| Crystal | Symmetry | Method | N(E) within ~0.4 eV of E$_F$ [states/eV per atom] |
|---|---|---|---|
| rhombohedral WIr$_3$O$_8$ | R$\bar{3}$ | r²SCAN | 0.298 |
| Pt5Ge | P-1 | optB88-vdW | 0.911 |